Relaxed structures from a DFT study of interstitial N at the coincidence interface of IrAl(110) with O-terminated α-quartz SiO2(0001)

They can include metastable forms and reference structures, such as a clean host or a free molecule. Learned potentials proposed many of the starting structures, and made any amorphous part.

A periodic cell (Al63Ir63NO72Si30), relaxed in r2SCAN with the first 38 atoms held:
229
Lattice="0 8.4671 0 -14.9678 0 0 -0.5509 -0.9643 24.3807" pbc="T T T"
Al -13.237 5.798 0.03
Ir -11.654 3.869 0.143
Al -4.306 5.952 0.079
Ir -8.662 8.091 0.149
Ir -5.742 3.913 0.219
Ir -14.893 3.962 0.206
Ir -8.649 4.043 0.19
Ir -2.746 4.045 0.237
Ir -14.695 8.234 0.212
Ir -11.917 8.236 0.198
Ir -2.844 8.154 0.217
Ir -5.69 8.269 0.213
Si -12.215 1.579 21.498
Si -9.733 5.807 21.552
Si -14.733 5.739 21.717
Si -7.29 1.727 21.75
Si -2.18 1.705 21.793
Si -4.706 5.992 21.775
O -13.592 0.952 21.983
O -0.994 4.904 22.312
O -10.976 5.304 22.412
O -5.91 1.82 22.624
O -8.476 5.984 22.592
O -3.346 6.146 22.655
O -8.473 1.477 22.832
O -11.264 1.665 22.831
O -3.3 1.253 22.92
O -0.937 1.65 22.893
O -5.817 5.534 22.92
O -13.713 5.913 22.992
Al -14.182 0.908 23.604
Al -2.096 5.154 23.636
Al -4.886 0.878 23.799
Al -7.585 5.045 23.811
Al -10.874 5.057 24.145
Al -10.785 0.637 24.218
Al -1.925 0.715 24.338
Al -7.863 0.76 24.372
Al -13.236 3.766 2.088
Al -10.236 3.792 2.133
Ir -11.758 5.904 2.15
Al -10.264 8.017 2.074
Al -1.267 8.024 2.145
Ir -14.766 1.717 2.195
Ir -11.74 1.673 2.179
Ir -8.773 1.665 2.151
Ir -5.776 1.689 2.218
Ir -2.783 1.68 2.191
Al -7.26 3.803 2.174
Al -4.267 3.78 2.195
Al -1.298 3.816 2.225
Ir -14.743 5.909 2.182
Ir -8.776 5.919 2.179
Ir -5.779 5.915 2.201
Ir -2.768 5.94 2.236
Al -13.275 8.044 2.211
Al -7.258 8.011 2.168
Al -4.276 8.045 2.224
Al -13.25 1.693 4.243
Al -10.279 1.683 4.229
Al -13.261 5.919 4.228
Al -10.255 5.919 4.23
Al -7.288 5.922 4.247
Al -7.271 1.681 4.253
Al -4.272 1.689 4.275
Al -1.281 1.693 4.251
Ir -14.743 3.799 4.301
Ir -11.76 3.806 4.266
Ir -8.765 3.782 4.277
Ir -5.775 3.8 4.314
Ir -2.782 3.804 4.313
Al -4.275 5.926 4.262
Al -1.265 5.931 4.268
Ir -14.757 8.047 4.298
Ir -11.756 8.019 4.273
Ir -8.777 8.04 4.276
Ir -5.776 8.029 4.314
Ir -2.769 8.04 4.322
Ir -11.762 1.679 6.348
Ir -11.763 5.915 6.347
Ir -8.765 5.907 6.346
Ir -14.753 1.678 6.383
Ir -8.777 1.684 6.356
Ir -5.768 1.67 6.391
Ir -2.774 1.694 6.382
Al -13.263 3.802 6.408
Al -10.269 3.798 6.393
Al -7.256 3.798 6.418
Al -4.283 3.805 6.432
Al -1.264 3.802 6.425
Ir -14.747 5.931 6.366
Ir -5.78 5.922 6.376
Ir -2.768 5.915 6.368
Al -13.254 8.037 6.428
Al -10.282 8.033 6.391
Al -7.284 8.033 6.414
Al -4.254 8.038 6.435
Al -1.274 8.047 6.454
Ir -11.744 3.804 8.433
Ir -8.76 3.805 8.447
Al -10.248 5.928 8.45
Ir -8.785 8.035 8.431
Al -13.24 1.714 8.498
Al -10.307 1.68 8.504
Al -7.288 1.7 8.475
Al -4.236 1.674 8.515
Al -1.29 1.687 8.546
Ir -14.764 3.814 8.473
Ir -5.754 3.83 8.506
Ir -2.78 3.836 8.473
Al -13.286 5.905 8.504
Al -7.271 5.907 8.524
Al -4.282 5.948 8.464
Al -1.254 5.944 8.505
Ir -14.714 8.046 8.518
Ir -11.762 8.035 8.481
Ir -5.797 8.023 8.49
Ir -2.766 8.034 8.48
Ir -11.754 5.832 10.444
Ir -14.726 1.733 10.515
Ir -8.831 1.661 10.494
Ir -5.773 1.69 10.484
Ir -8.739 5.936 10.533
Ir -2.855 6.142 10.533
Al -7.335 -0.385 10.623
Ir -2.834 1.459 10.645
Ir -11.759 1.735 10.581
Al -10.254 3.84 10.634
Ir -14.78 5.876 10.554
Ir -5.664 5.921 10.643
Ir -13.269 -0.416 10.894
Ir -4.1 3.72 10.884
Ir -1.364 3.796 10.907
Al -7.365 3.628 11.124
Al -13.275 3.745 11.195
Al -10.442 7.891 11.157
Al -4.505 -0.436 11.276
Al -0.982 -0.372 11.361
N -4.128 5.291 11.998
Al -10.04 1.663 12.59
Al -4.606 1.794 12.639
Al -7.37 5.884 12.561
Al -12.856 6.083 12.592
Al -2.309 5.159 12.85
Al -1.09 2.248 12.892
O -10.373 -0.059 13.018
O -7.512 4.13 13.006
O -13.157 4.304 13.004
O -4.849 -0.002 13.093
O -1.091 0.305 13.124
O -2.293 3.639 13.835
O -9.504 2.579 13.933
O -2.069 6.504 13.928
O -6.858 6.843 13.86
O -14.761 2.481 14.023
O -12.147 6.696 14.031
O -4.575 2.46 14.207
Si -5.824 -0.517 14.349
Si -8.417 3.677 14.335
Si -13.759 3.646 14.416
Si -11.139 7.874 14.395
Si -1.382 7.842 14.474
O -6.673 0.734 14.909
Si -3.538 3.447 14.898
O -9.149 5.02 14.862
O -11.917 0.675 15.006
O -14.521 4.888 15.106
O -4.257 4.85 15.218
O -2.264 0.406 15.371
O -12.585 3.139 15.419
O -15.078 7.415 15.411
O -9.982 7.421 15.432
O -7.388 3.185 15.476
O -4.891 7.385 15.536
Si -6.915 1.779 16.116
Si -9.469 6.037 16.086
Si -12.066 1.791 16.161
O -2.842 2.87 16.224
Si -14.577 6.074 16.191
Si -4.484 6.029 16.297
Si -2.228 1.43 16.621
O -10.631 2.022 16.867
O -13.131 6.317 16.859
O -8.124 6.296 16.937
O -5.559 1.997 16.971
O -8.087 1.239 17.084
O -0.737 1.671 17.14
O -10.624 5.452 17.053
O -3.115 6.306 17.084
O -13.116 1.285 17.29
O -5.616 5.604 17.363
O -0.628 5.608 17.369
O -3.216 0.896 17.778
Si -9.489 1.44 17.855
Si -11.999 5.734 17.859
Si -7.077 5.731 18.025
Si -14.472 1.44 18.148
Si -2.025 5.798 18.147
Si -4.667 1.468 18.209
O -9.891 0.001 18.464
O -12.453 4.331 18.516
O -7.519 4.272 18.551
O -5.42 0.223 18.87
O -2.525 4.436 18.87
O -14.792 0.104 19.006
O -11.799 6.811 19.042
O -9.314 2.467 19.09
O -14.369 2.689 19.166
O -4.475 2.673 19.269
O -7.038 6.707 19.321
O -1.877 6.92 19.287
Si -10.81 -0.553 19.677
Si -8.441 3.654 19.726
Si -13.311 3.763 19.762
Si -6.24 -0.545 20.005
Si -0.91 -0.503 20.033
Si -3.52 3.773 19.951
O -11.609 0.682 20.305
O -9.397 4.775 20.349
O -14.106 4.986 20.443
O -1.888 0.637 20.647
O -4.487 4.874 20.64
O -7.245 0.469 20.736
O -12.378 3.064 20.87
O -7.489 3.087 20.912
O -9.94 7.25 20.853
O -2.629 3.073 21.111
O -5.175 7.372 21.106
O -15.148 7.222 21.25

A periodic cell (Al63Ir63NO72Si30), relaxed in r2SCAN with the first 38 atoms held:
229
Lattice="0 8.4671 0 -14.9678 0 0 -0.5509 -0.9643 24.3807" pbc="T T T"
Al -13.237 5.798 0.03
Ir -11.654 3.869 0.143
Al -4.306 5.952 0.079
Ir -8.662 8.091 0.149
Ir -5.742 3.913 0.219
Ir -14.893 3.962 0.206
Ir -8.649 4.043 0.19
Ir -2.746 4.045 0.237
Ir -14.695 8.234 0.212
Ir -11.917 8.236 0.198
Ir -2.844 8.154 0.217
Ir -5.69 8.269 0.213
Si -12.215 1.579 21.498
Si -9.733 5.807 21.552
Si -14.733 5.739 21.717
Si -7.29 1.727 21.75
Si -2.18 1.705 21.793
Si -4.706 5.992 21.775
O -13.592 0.952 21.983
O -0.994 4.904 22.312
O -10.976 5.304 22.412
O -5.91 1.82 22.624
O -8.476 5.984 22.592
O -3.346 6.146 22.655
O -8.473 1.477 22.832
O -11.264 1.665 22.831
O -3.3 1.253 22.92
O -0.937 1.65 22.893
O -5.817 5.534 22.92
O -13.713 5.913 22.992
Al -14.182 0.908 23.604
Al -2.096 5.154 23.636
Al -4.886 0.878 23.799
Al -7.585 5.045 23.811
Al -10.874 5.057 24.145
Al -10.785 0.637 24.218
Al -1.925 0.715 24.338
Al -7.863 0.76 24.372
Al -13.241 3.762 2.09
Al -10.244 3.789 2.138
Al -10.271 8.013 2.074
Al -1.274 8.018 2.142
Ir -14.774 1.713 2.195
Ir -11.747 1.67 2.183
Ir -8.783 1.661 2.153
Ir -5.789 1.686 2.211
Ir -2.794 1.677 2.183
Al -7.271 3.799 2.175
Al -4.278 3.779 2.193
Al -1.304 3.813 2.225
Ir -14.751 5.905 2.183
Ir -11.767 5.899 2.156
Ir -8.787 5.913 2.183
Ir -5.793 5.912 2.194
Ir -2.779 5.935 2.235
Al -13.28 8.04 2.211
Al -7.269 8.007 2.168
Al -4.287 8.039 2.22
Al -13.262 1.689 4.243
Al -10.291 1.676 4.234
Al -1.301 1.687 4.241
Al -13.278 5.912 4.235
Al -10.268 5.91 4.237
Al -7.288 1.674 4.25
Al -4.291 1.682 4.263
Ir -14.758 3.794 4.303
Ir -11.775 3.799 4.276
Ir -8.781 3.772 4.287
Ir -5.795 3.795 4.304
Ir -2.801 3.801 4.304
Al -7.3 5.914 4.252
Al -4.3 5.92 4.261
Al -1.282 5.925 4.269
Ir -14.774 8.041 4.294
Ir -11.769 8.01 4.278
Ir -8.792 8.029 4.28
Ir -5.796 8.022 4.302
Ir -2.788 8.031 4.308
Ir -14.78 1.673 6.372
Ir -11.78 1.671 6.36
Ir -8.795 1.667 6.367
Ir -5.791 1.661 6.366
Ir -2.798 1.682 6.356
Al -13.284 3.8 6.421
Al -10.287 3.789 6.409
Al -7.275 3.791 6.426
Al -4.316 3.796 6.414
Al -1.292 3.797 6.414
Ir -14.779 5.924 6.375
Ir -11.784 5.904 6.354
Ir -8.782 5.893 6.36
Ir -5.802 5.912 6.376
Ir -2.799 5.906 6.365
Al -13.282 8.027 6.414
Al -10.291 8.025 6.398
Al -7.297 8.019 6.417
Al -4.283 8.024 6.422
Al -1.321 8.035 6.435
Ir -2.819 3.804 8.431
Al -10.264 5.913 8.442
Al -13.28 1.709 8.459
Al -10.325 1.652 8.515
Al -7.273 1.693 8.469
Al -4.269 1.673 8.504
Al -1.336 1.681 8.525
Ir -14.806 3.808 8.48
Ir -11.762 3.816 8.468
Ir -8.795 3.79 8.478
Ir -5.773 3.8 8.479
Al -13.315 5.879 8.514
Al -4.296 5.925 8.501
Al -1.333 5.929 8.523
Ir -14.77 8.038 8.49
Ir -11.808 7.999 8.471
Ir -8.791 8.021 8.455
Ir -5.807 8.015 8.466
Ir -2.811 8.042 8.473
Al -7.322 5.887 8.571
Ir -5.736 1.629 10.481
Ir -14.772 1.742 10.482
Ir -8.773 1.678 10.513
Ir -11.882 1.771 10.498
Ir -14.849 5.934 10.526
Ir -11.734 5.99 10.483
Al -7.313 -0.386 10.609
Ir -2.844 1.5 10.634
Al -10.259 3.66 10.646
Ir -5.811 5.874 10.557
Ir -8.922 6.116 10.633
Ir -2.841 6.131 10.578
Ir -13.359 -0.404 10.738
Ir -4.116 3.82 10.943
Ir -1.443 3.807 10.896
Al -10.509 -0.329 11.086
Al -13.403 3.845 11.098
Al -7.119 3.604 11.161
Al -1.111 -0.355 11.34
Al -4.513 7.912 11.341
N -10.283 5.029 11.861
Al -7.228 5.912 12.532
Al -4.542 1.808 12.615
Al -9.524 1.569 12.722
Al -2.168 5.164 12.821
Al -1.113 2.249 12.87
Al -11.759 5.442 12.863
O -10.369 0.037 13.042
O -12.923 4.099 13.001
O -7.497 4.186 13.009
O -4.833 0.003 13.12
O -1.107 0.301 13.11
O -2.226 3.657 13.844
O -6.876 6.897 13.872
O -14.739 2.457 13.958
O -2.051 6.485 13.952
O -9.321 2.545 14.09
O -11.837 6.568 14.124
O -4.498 2.441 14.205
Si -5.818 -0.483 14.37
Si -13.703 3.57 14.389
Si -8.306 3.747 14.394
Si -11.009 7.891 14.449
Si -1.355 7.834 14.467
O -6.655 0.787 14.916
Si -3.484 3.454 14.889
O -9.116 5.043 14.916
O -14.425 4.869 15.018
O -11.929 0.563 15.099
O -4.227 4.854 15.192
O -2.222 0.393 15.384
O -12.576 3.061 15.441
O -15.033 7.394 15.373
O -7.235 3.287 15.513
O -9.785 7.528 15.45
O -4.912 7.383 15.564
Si -6.85 1.838 16.131
Si -14.539 6.036 16.127
Si -9.382 6.106 16.118
Si -12.044 1.733 16.205
O -2.79 2.876 16.221
Si -4.455 6.021 16.29
Si -2.183 1.432 16.621
O -13.114 6.289 16.835
O -10.598 2.003 16.867
O -5.486 1.992 16.977
O -8.033 6.311 16.965
O -8.038 1.32 17.092
O -0.682 1.659 17.127
O -10.578 5.556 17.055
O -3.076 6.307 17.056
O -0.608 5.548 17.284
O -13.069 1.265 17.362
O -5.548 5.565 17.388
O -3.157 0.907 17.794
Si -9.447 1.456 17.863
Si -11.97 5.771 17.854
Si -7.005 5.717 18.052
Si -1.977 5.787 18.105
Si -14.445 1.461 18.174
Si -4.61 1.468 18.224
O -9.829 0.013 18.48
O -12.384 4.366 18.539
O -7.482 4.268 18.569
O -5.371 0.227 18.886
O -2.492 4.451 18.868
O -11.802 6.873 19.017
O -14.761 0.155 19.068
O -9.308 2.488 19.097
O -14.354 2.751 19.138
O -1.8 6.927 19.223
O -4.439 2.681 19.275
O -6.975 6.697 19.343
Si -10.786 -0.529 19.674
Si -8.427 3.665 19.735
Si -13.281 3.795 19.76
Si -3.49 3.79 19.949
Si -6.205 -0.532 20.016
Si -0.899 -0.494 20.041
O -11.584 0.707 20.301
O -9.387 4.789 20.341
O -14.085 5.016 20.436
O -4.469 4.888 20.63
O -7.232 0.48 20.722
O -1.909 0.623 20.651
O -12.384 3.069 20.877
O -7.488 3.097 20.928
O -9.944 7.251 20.855
O -2.607 3.08 21.111
O -5.157 7.39 21.132
O -15.167 7.222 21.268

A slab (Al63Ir63NO72Si30), relaxed in r2SCAN with the first 38 atoms held:
229
Lattice="0 8.4671 0 -14.9678 0 0 0 0 37.18" pbc="T T F"
Si -12.215 1.579 15.008
Si -9.733 5.807 15.061
Si -14.733 5.739 15.227
Si -7.29 1.727 15.259
Si -2.18 1.705 15.303
Si -4.706 5.992 15.285
O -13.592 0.952 15.493
O -0.994 4.904 15.822
O -10.976 5.304 15.922
O -5.91 1.82 16.134
O -8.476 5.984 16.102
O -3.346 6.146 16.165
O -8.473 1.477 16.342
O -11.264 1.665 16.34
O -3.3 1.253 16.43
O -0.937 1.65 16.403
O -5.817 5.534 16.43
O -13.713 5.913 16.502
Al -14.182 0.908 17.114
Al -2.096 5.154 17.146
Al -4.886 0.878 17.309
Al -7.585 5.045 17.321
Al -10.785 0.637 17.728
Al -10.874 5.057 17.655
Al -1.925 0.715 17.847
Al -7.863 0.76 17.882
Al -13.788 4.834 17.921
Ir -12.205 2.905 18.034
Al -4.857 4.988 17.969
Ir -9.213 7.127 18.039
Ir -6.293 2.949 18.109
Ir -0.476 2.998 18.096
Ir -9.199 3.079 18.081
Ir -3.297 3.081 18.127
Ir -3.395 7.19 18.108
Ir -12.468 7.272 18.088
Ir -6.241 7.305 18.103
Ir -0.278 7.27 18.103
O -8.784 2.974 6.516
O -11.352 7.254 6.543
O -6.067 7.255 6.511
O -13.94 2.918 6.646
O -3.561 3.074 6.632
O -1.341 7.32 6.623
O -7.073 6.506 7.529
O -4.604 2.251 7.551
O -2.259 6.453 7.627
O -9.66 2.24 7.656
O -12.173 6.413 7.65
O -14.808 2.136 7.758
Si -8.688 3.487 8.046
Si -11.265 7.686 8.099
Si -6.128 7.72 8.057
Si -13.858 3.385 8.193
Si -3.714 3.449 8.196
Si -1.347 7.672 8.201
O -6.768 0.638 8.506
O -9.305 4.873 8.518
O -11.974 0.529 8.657
O -14.518 4.744 8.698
O -4.418 4.791 8.689
O -2.05 0.511 8.781
O -7.417 3.152 8.984
O -9.954 7.383 8.995
O -12.581 3.056 9.119
O -4.962 7.349 9.11
O -0.112 7.291 9.164
O -2.584 3.052 9.279
Si -6.922 1.761 9.646
Si -9.427 6.003 9.659
Si -12.031 1.682 9.78
Si -14.523 5.914 9.806
Si -4.47 5.965 9.787
Si -2.074 1.652 9.914
O -10.563 1.953 10.395
O -5.516 2.03 10.408
O -13.039 6.187 10.372
O -3.013 6.207 10.445
O -7.995 6.262 10.371
O -0.612 1.882 10.553
O -8.012 1.251 10.72
O -10.499 5.494 10.757
O -13.054 1.209 10.947
O -0.547 5.465 11.016
O -5.509 5.553 10.958
O -3.108 1.198 11.083
Si -9.445 1.413 11.434
Si -11.937 5.698 11.456
Si -7.004 5.726 11.537
Si -4.591 1.518 11.635
Si -2.015 5.738 11.631
Si -14.477 1.467 11.664
O -9.863 8.437 12.018
O -12.394 4.291 12.089
O -7.501 4.294 12.091
O -5.237 0.204 12.308
O -2.582 4.403 12.344
O -14.941 0.128 12.438
O -9.314 2.474 12.644
O -11.837 6.82 12.611
O -14.359 2.674 12.73
O -1.957 6.903 12.745
O -4.504 2.66 12.777
O -6.986 6.778 12.771
Si -10.817 7.913 13.218
Si -8.435 3.672 13.256
Si -13.3 3.752 13.312
Si -6.141 7.97 13.448
Si -3.546 3.758 13.46
Si -0.986 7.942 13.508
O -11.605 0.706 13.804
O -9.402 4.804 13.839
O -14.094 4.985 13.962
O -7.147 0.54 14.161
O -1.944 0.605 14.169
O -4.5 4.859 14.161
O -12.372 3.078 14.431
O -9.949 7.267 14.402
O -7.509 3.117 14.465
O -2.625 3.066 14.604
O -5.146 7.373 14.591
O -0.204 7.2 14.696
Al -13.787 2.794 19.975
Al -10.786 2.822 20.023
Al -10.815 7.044 19.962
Al -1.823 7.048 20.031
Ir -12.287 0.702 20.074
Ir -9.326 0.693 20.051
Ir -6.335 0.718 20.111
Ir -3.339 0.71 20.08
Ir -0.35 0.744 20.088
Al -7.813 2.834 20.064
Al -4.824 2.81 20.082
Al -1.85 2.844 20.112
Ir -12.31 4.931 20.051
Ir -9.328 4.948 20.082
Ir -6.336 4.947 20.096
Ir -0.326 4.938 20.077
Ir -3.324 4.967 20.132
Al -7.814 7.039 20.06
Al -13.822 7.069 20.1
Al -4.831 7.072 20.113
Al -13.792 0.717 22.125
Al -10.829 0.705 22.131
Al -7.831 0.706 22.143
Al -1.841 0.714 22.129
Al -13.817 4.941 22.125
Al -10.803 4.944 22.13
Al -4.831 0.711 22.159
Ir -12.309 2.827 22.165
Ir -9.318 2.808 22.185
Ir -6.334 2.827 22.21
Ir -3.34 2.83 22.199
Ir -0.327 2.821 22.192
Al -7.838 4.948 22.157
Al -4.836 4.95 22.157
Al -1.821 4.951 22.162
Ir -12.302 7.042 22.174
Ir -9.332 7.062 22.19
Ir -6.336 7.053 22.209
Ir -3.325 7.056 22.21
Ir -0.342 7.07 22.187
Ir -12.309 0.698 24.264
Ir -9.326 0.701 24.285
Ir -6.341 0.695 24.278
Ir -3.331 0.693 24.252
Ir -0.323 0.699 24.258
Al -13.805 2.829 24.288
Al -10.822 2.821 24.278
Al -7.818 2.827 24.311
Al -4.827 2.823 24.298
Al -1.836 2.82 24.282
Ir -12.31 4.934 24.251
Ir -9.32 4.934 24.286
Ir -6.325 4.947 24.301
Ir -3.331 4.932 24.285
Ir -0.34 4.947 24.274
Al -13.798 7.054 24.282
Al -10.833 7.056 24.312
Al -7.841 7.055 24.305
Al -4.82 7.051 24.308
Al -1.826 7.054 24.322
Ir -12.301 2.823 26.339
Ir -0.347 2.826 26.342
Al -13.81 0.718 26.395
Al -10.822 0.707 26.418
Al -7.83 0.714 26.426
Al -4.856 0.694 26.366
Al -1.786 0.686 26.357
Ir -3.328 2.745 26.351
Ir -9.322 2.829 26.381
Ir -6.319 2.826 26.373
Al -13.807 4.934 26.387
Al -10.832 4.942 26.389
Al -7.814 4.938 26.44
Al -4.776 4.923 26.443
Al -1.88 4.934 26.426
Ir -12.329 7.055 26.402
Ir -9.334 7.055 26.403
Ir -6.344 7.056 26.393
Ir -3.331 7.071 26.373
Ir -0.29 7.053 26.394
Ir -3.314 0.648 28.371
Ir -12.304 0.886 28.416
Ir -12.351 4.86 28.424
Ir -0.328 4.962 28.428
Ir -6.249 0.749 28.468
Ir -9.362 0.758 28.498
Ir -0.383 0.777 28.459
Al -7.768 2.785 28.546
Ir -9.304 4.956 28.489
Ir -6.309 4.992 28.502
Ir -3.327 5.216 28.543
Al -13.874 2.83 28.555
Al -10.792 2.914 28.625
Al -10.871 6.946 28.638
Al -4.907 7.115 28.645
Al -1.667 7.1 28.646
Al -7.825 7.183 28.57
Ir -1.98 2.951 28.734
Ir -4.656 2.947 28.767
Ir -13.761 7.185 28.943
N -12.11 7.842 29.876
Al -4.734 1.178 30.426
Al -1.888 1.2 30.423
Al -7.834 4.992 30.37
Al -13.806 5.214 30.364
Al -10.761 0.482 30.477
Al -3.296 3.629 30.673

A slab (Al63Ir63NO72Si30), relaxed in r2SCAN with the first 38 atoms held:
229
Lattice="0 8.4671 0 -14.9678 0 0 0 0 37.18" pbc="T T F"
Si -12.215 1.579 15.008
Si -9.733 5.807 15.061
Si -14.733 5.739 15.227
Si -7.29 1.727 15.259
Si -2.18 1.705 15.303
Si -4.706 5.992 15.285
O -13.592 0.952 15.493
O -0.994 4.904 15.822
O -10.976 5.304 15.922
O -5.91 1.82 16.134
O -8.476 5.984 16.102
O -3.346 6.146 16.165
O -8.473 1.477 16.342
O -11.264 1.665 16.34
O -3.3 1.253 16.43
O -0.937 1.65 16.403
O -5.817 5.534 16.43
O -13.713 5.913 16.502
Al -14.182 0.908 17.114
Al -2.096 5.154 17.146
Al -4.886 0.878 17.309
Al -7.585 5.045 17.321
Al -10.785 0.637 17.728
Al -10.874 5.057 17.655
Al -1.925 0.715 17.847
Al -7.863 0.76 17.882
Al -13.788 4.834 17.921
Ir -12.205 2.905 18.034
Al -4.857 4.988 17.969
Ir -9.213 7.127 18.039
Ir -6.293 2.949 18.109
Ir -0.476 2.998 18.096
Ir -9.199 3.079 18.081
Ir -3.297 3.081 18.127
Ir -3.395 7.19 18.108
Ir -12.468 7.272 18.088
Ir -6.241 7.305 18.103
Ir -0.278 7.27 18.103
O -8.785 2.972 6.514
O -11.352 7.251 6.542
O -6.068 7.253 6.509
O -13.939 2.917 6.645
O -3.56 3.074 6.63
O -1.343 7.323 6.621
O -4.602 2.25 7.549
O -7.073 6.504 7.528
O -12.173 6.411 7.65
O -2.258 6.452 7.625
O -9.66 2.239 7.655
O -14.809 2.134 7.756
Si -8.688 3.485 8.045
Si -11.264 7.684 8.098
Si -6.128 7.718 8.056
Si -13.86 3.383 8.192
Si -3.712 3.449 8.194
Si -1.347 7.671 8.2
O -6.767 0.637 8.505
O -9.306 4.871 8.517
O -11.973 0.529 8.654
O -14.52 4.741 8.698
O -4.416 4.79 8.688
O -2.05 0.508 8.784
O -7.416 3.151 8.981
O -9.954 7.381 8.993
O -12.583 3.054 9.12
O -4.961 7.348 9.108
O -0.11 7.289 9.161
O -2.581 3.052 9.276
Si -6.921 1.76 9.645
Si -9.426 6.001 9.658
Si -12.031 1.68 9.779
Si -14.523 5.913 9.805
Si -4.469 5.965 9.785
Si -2.073 1.652 9.914
O -10.563 1.951 10.394
O -5.516 2.028 10.406
O -13.038 6.185 10.37
O -3.012 6.207 10.444
O -7.994 6.26 10.37
O -0.61 1.883 10.552
O -8.012 1.25 10.717
O -10.498 5.494 10.756
O -13.053 1.205 10.946
O -0.546 5.467 11.016
O -5.508 5.552 10.956
O -3.106 1.201 11.084
Si -9.445 1.413 11.433
Si -11.936 5.698 11.455
Si -7.003 5.726 11.535
Si -4.59 1.519 11.634
Si -2.014 5.739 11.63
Si -14.476 1.466 11.663
O -9.861 8.438 12.018
O -12.393 4.292 12.091
O -7.5 4.295 12.092
O -5.234 0.205 12.31
O -2.58 4.403 12.344
O -14.942 0.129 12.437
O -9.313 2.475 12.641
O -11.837 6.821 12.608
O -14.357 2.673 12.729
O -1.958 6.904 12.745
O -4.506 2.664 12.775
O -6.984 6.78 12.767
Si -10.816 7.914 13.217
Si -8.435 3.672 13.256
Si -13.299 3.752 13.312
Si -6.14 7.971 13.447
Si -3.546 3.758 13.46
Si -0.987 7.942 13.508
O -11.605 0.706 13.804
O -9.402 4.804 13.839
O -14.095 4.983 13.962
O -7.147 0.54 14.161
O -1.944 0.605 14.17
O -4.499 4.86 14.161
O -12.371 3.078 14.432
O -9.95 7.267 14.401
O -7.51 3.117 14.465
O -2.626 3.065 14.603
O -5.147 7.373 14.591
O -0.203 7.2 14.695
Ir -9.328 0.696 20.045
Al -13.789 2.796 19.976
Al -10.789 2.824 20.023
Al -10.815 7.046 19.963
Al -1.823 7.049 20.034
Ir -12.29 0.703 20.076
Ir -6.332 0.719 20.108
Ir -3.337 0.71 20.081
Ir -0.35 0.744 20.09
Al -7.812 2.835 20.063
Al -4.822 2.812 20.082
Al -1.849 2.845 20.113
Ir -12.311 4.934 20.05
Ir -9.328 4.949 20.078
Ir -6.334 4.949 20.095
Ir -0.328 4.939 20.079
Ir -3.323 4.968 20.133
Al -7.814 7.041 20.06
Al -13.823 7.071 20.102
Al -4.83 7.073 20.114
Al -13.795 0.719 22.129
Al -10.83 0.708 22.128
Al -7.83 0.708 22.136
Al -1.839 0.715 22.136
Al -13.819 4.944 22.128
Al -10.804 4.949 22.126
Al -4.828 0.712 22.158
Ir -12.312 2.834 22.167
Ir -9.32 2.808 22.174
Ir -6.331 2.83 22.204
Ir -3.337 2.832 22.201
Ir -0.328 2.822 22.195
Al -7.837 4.953 22.153
Al -4.834 4.953 22.16
Al -1.822 4.953 22.168
Ir -12.304 7.044 22.177
Ir -9.331 7.067 22.18
Ir -6.333 7.056 22.208
Ir -3.326 7.057 22.216
Ir -0.344 7.071 22.189
Ir -12.309 0.704 24.263
Ir -9.325 0.7 24.267
Ir -6.339 0.699 24.269
Ir -3.332 0.695 24.256
Ir -0.325 0.701 24.263
Al -13.809 2.828 24.298
Al -10.822 2.826 24.274
Al -7.819 2.836 24.296
Al -4.822 2.827 24.294
Al -1.832 2.821 24.293
Ir -12.313 4.94 24.262
Ir -9.323 4.94 24.26
Ir -3.332 4.934 24.295
Ir -0.34 4.948 24.277
Ir -6.324 4.951 24.298
Al -13.798 7.059 24.285
Al -10.821 7.06 24.312
Al -7.841 7.055 24.307
Al -4.829 7.052 24.328
Al -1.83 7.057 24.327
Ir -9.315 2.841 26.33
Al -13.809 0.724 26.416
Al -10.832 0.716 26.401
Al -7.819 0.717 26.385
Al -4.861 0.691 26.368
Al -1.789 0.693 26.375
Ir -3.329 2.746 26.357
Ir -12.299 2.823 26.359
Ir -6.309 2.834 26.357
Ir -0.342 2.826 26.353
Al -13.81 4.938 26.386
Al -1.886 4.934 26.443
Al -10.823 4.955 26.373
Al -7.819 4.95 26.428
Ir -12.326 7.081 26.402
Ir -9.326 7.06 26.412
Ir -6.359 7.058 26.408
Ir -3.332 7.073 26.383
Ir -0.295 7.065 26.384
Al -4.787 4.932 26.462
Ir -3.335 0.638 28.384
Ir -6.289 0.747 28.447
Ir -9.335 0.881 28.369
Ir -12.334 4.893 28.407
Ir -9.322 4.88 28.45
Ir -0.324 4.907 28.409
Ir -12.282 0.81 28.478
Ir -0.384 0.819 28.471
Al -7.759 2.808 28.5
Ir -6.351 5.021 28.52
Al -13.836 2.825 28.596
Al -10.843 2.897 28.634
Ir -3.351 5.247 28.563
Ir -2.017 2.959 28.748
Al -10.889 6.956 28.671
Al -4.959 7.126 28.656
Al -1.604 7.099 28.665
Ir -4.688 2.959 28.751
Ir -13.812 7.14 28.828
Al -7.971 7.229 28.812
N -9.543 7.735 29.876
Al -10.81 0.499 30.401
Al -4.782 1.189 30.407
Al -1.915 1.208 30.429
Al -7.884 4.88 30.384
Al -13.784 5.346 30.356
Al -3.341 3.646 30.674
